hexagonal As1 Ni1 Pd1 in P-62m, +3.6% uniaxial deformation along [11-20], cell otherwise fixed
functional: PET-MAD-S 1.6 (machine-learned potential)
E(ε) − E(0): 10.11 meV/atom
applied uniaxial stress (σ > 0 for tension): 6.231 GPa

rhombohedral Al2 B3 P5 in R3m
functional: MACE-MPA-0 (machine-learned potential)
V/N: 14.8 A^3/atom

hieratite (potassium hexafluorosilicate), uniaxial strain ε = +3% along [111]
functional: PBEsol
lowest zone-center optical phonon frequency (negative if imaginary): 20.49 cm^-1
⟨ε∞⟩: 1.905
direction-averaged n(0): 1.380
birefringence n∥ − n⊥ relative to the optic axis: -0.001
lab value: unstrained K2SiF6 (hieratite, cubic, Fm-3m): refractive index = 1.347 (at 589 nm)

monoclinic Ag3 Cu1 Pd2 Sn2 in Pm
functional: PET-OMat-S (machine-learned potential)
remark: without LO-TO splitting
highest phonon wavenumber at q = 0 (without LO–TO splitting): 171 cm^-1